With DFT (r2SCAN), we obtain for N on Si's site near the interface of pseudomorphic Si0.75Ge0.25 on Si(001) (3.1 Å from interface 1 on the Si0.75Ge0.25 side, site with 4 Si neighbors) (remark: one site in one model; one charge is only metastable; the same calculation in HSE06 missed its lab check) a (+1/0) charge transition level above the VBM of Si0.75Ge0.25 of -0.16 eV.
With TASK, we obtain for an O vacancy near the interface of SiO2 on Si0.75Ge0.25(110) strained to Si (5.1 Å from interface 1 in a-SiO2, coordinated by 2 Si) (remark: one site in one model; one charge is only metastable; its rebonding leaves an atom further out short of a bond; the defect moves or rebonds away from this site; not converged with the cell's size; the same calculation in HSE06 missed its lab check) a (+2/0) charge transition level above the VBM of Si0.75Ge0.25 of -0.83 eV.